Compound	Space group	Functional	Remark	Calculated band gap [eV]
IrCr2AsO8	Cmmm	MVS	doubtful	0.00